Computed values

monoclinic ordered Zn0.5Cd0.5O (#8) was studied in CHGNet 0.3.0 (machine-learned potential), where its bulk modulus equals 103 GPa.

P on the Si site (P_Si) (site 1 of 4) in orthorhombic Ge2Si (#25) (1 in 16) was studied in DFT (PBEsol) (remark: doubtful), where its substitution energy E_sub equals 0.38 eV.